## Ca6SO2Cl6 (P-31m)
HSE06+D3 results
mean atomic volume: 23 Å³/atom

## Nb5B2P (I4/mcm)
PBEsol results
electronic density of states near the Fermi level (within about 0.4 eV): 0.296 states/eV per atom
Hill-averaged shear modulus G_H: 168.3 GPa
Young's modulus (Voigt–Reuss–Hill average): 411.0 GPa
elastic stiffness coefficient c11: 484.6 GPa
elastic stiffness coefficient c12: 120.6 GPa
elastic stiffness coefficient c13: 141.7 GPa

## ScCoGe (P-62m)
r²SCAN results
mean atomic volume: 15 Å³/atom

## Sn2ZrF8 (C2/m), Bi replacing Sn, 1 out of 6
r2SCAN+rVV10 results
remark: doubtful
calculated largest energy gap near the Fermi level: 1.724 eV

## Sc4In2AlN7 (Imm2), neutral antisite In on the Sc sublattice (site 4 of 4), 28-atom supercell, referenced to the pure elements
r²SCAN results
formation enthalpy: 4.8 eV

## Mg8SiGe3 (Pm-3m), neutral Ge interstitial, 24-atom cell
HSE06 results
remark: doubtful
total spin magnetic moment of the cell: 0.252 Bohr magnetons
highest spin moment of any atom: 0.024 Bohr magnetons

## In6NPSb4 (Pmm2), Sn replacing Sb (site 1 of 2), 1 out of 8
PET-MAD-S 1.6 (machine-learned potential) results
ΔE_sub: 0.8 eV

## Cs2InBiI6(10-10) surface (R-3), film thickness 5.1 Å
HSE06 results
surface energy: 0.1 J/m^2

## LaIrIn2(001) surface (Cmcm), film thickness 4.1 Å
r²SCAN results
vacuum work function: 3.8 eV

## MgCd3Zn2O6 (Cm), neutral antisite Cd on the Zn sublattice (site 1 of 2), 24-atom host supercell
r²SCAN results
average outward displacement of the defect's nearest neighbors: 0.168 Å
maximum host-atom displacement: 0.214 Å

## SrCuAs (P-6m2), (11-20) surface, 10.4 Å film
r²SCAN results
surface energy: 0.9 J/m^2

## Fe2CoNi2 (R-3m)
r²SCAN results
unit-cell parameter a: 2.510 Å
length of lattice vector c: 30.65 Å
crystal density: 8.583 g/cc
avg. NN distance r_NN: 2.485 Å
minimum distance between any two atoms: 2.479 Å

## LaPdGaAl (R3m), Ge replacing Ga, 1 out of 8
r²SCAN results
ΔE_sub: -0.3 eV

## Ti4NiGe3 (I4/mcm)
r²SCAN results
remark: doubtful
Hill-averaged shear modulus G_H: 58.39 GPa
Young's modulus (Voigt–Reuss–Hill average): 154.2 GPa
elastic stiffness coefficient c11: 247.5 GPa
elastic stiffness coefficient c12: 103.3 GPa
elastic stiffness coefficient c13: 76.77 GPa
elastic stiffness coefficient c33: 277.0 GPa

## ScTi2Ga4 (I4/mmm), (101) surface, 4.2 Å film
BEEF-vdW results
electronic density of states near the Fermi level (within about 0.2 eV): 1.701 states/eV per atom

## Au2As2SeS (Pc)
rev-vdW-DF2 results
mean atomic volume: 23 Å³/atom

## Ca5TaN4F2 (Amm2)
MS-PBEl results
remark: doubtful: a missing or small moment may come from starting with too little spin, or none
electronic density of states near the Fermi level (within about 0.4 eV): 0.196 states/eV per atom

## Sc4InAl (Amm2)
r²SCAN results
electronic density of states near the Fermi level (within about 0.4 eV): 1.075 states/eV per atom

## PbNbF6 (Fm-3m)
PET-MAD-S 1.6 (machine-learned potential) results
Hill-averaged shear modulus G_H: 10.98 GPa
Young's modulus (Voigt–Reuss–Hill average): 30.83 GPa
elastic stiffness coefficient c11: 124.2 GPa
elastic stiffness coefficient c12: 18.03 GPa
elastic stiffness coefficient c44: 0.32 GPa
ν_H: 0.404

## Au6Ag2Zn3 (C2/m)
r2SCAN+SOC results
electronic density of states near the Fermi level (within about 0.4 eV): 0.245 states/eV per atom

## Ge3Si(110) surface (P21/m), hydrogen-terminated film, 10.1 Å thick
HLE17 results
ionization energy: 6.0 eV

## Ba3Ag4Sn2 (C2/m)
PBEsol results
calculated E_gap: 0.0 eV

## BaAg2BiAs(100) surface (P4/nmm), film thickness 9.4 Å
PBEsol results
surface energy: 0.6 J/m^2

## SiC (P3m1), Ir substituting for Si (site 5 of 5), 1 in 20
vdW-DF-cx results
calculated HOMO-LUMO gap: 0.000 eV

## NbWS2Se2 (C2/m), sheet, 1 layer
r2SCAN+D3(BJ) results
electronic density of states near the Fermi level (within about 0.2 eV): 0.461 states/eV per atom

## CuPdAu10 (C2/m)
mBEEF results
calculated E_gap: 0.0 eV

## TaSi (P213), (001) surface, 5.0 Å film
BEEF-vdW results
vacuum work function: 4.2 eV

## orthorhombic palladium monosilicide, Sn replacing Si, 1 out of 16
r²SCAN results
unit-cell parameter a: 5.643 Å
cell parameter along the b axis: 3.458 Å
length of lattice vector c: 6.177 Å
avg. dopant–NN distance (8 neighbors): 2.714 Å
change in average atomic volume: 2.079 %

## Sc2In4Te3S5 (Pm)
GAM results
electronic density of states near the Fermi level (within about 0.4 eV): 0.360 states/eV per atom

## Pu (plutonium) (Fddd), (001) facet, film thickness 10.5 Å
r2SCAN+SOC results
remark: doubtful: it includes the strain energy of another functional's geometry
surface energy: 2.3 J/m^2

## FeCo3 (R-3m)
HSE06 results
magnetic moment: 2.1 μ_B/atom

## Y2Ni3Cu(10-10) surface (P63/mmc), film thickness 8.8 Å
LDA results
remark: doubtful: it includes the strain energy of another functional's geometry
surface energy: 1.7 J/m^2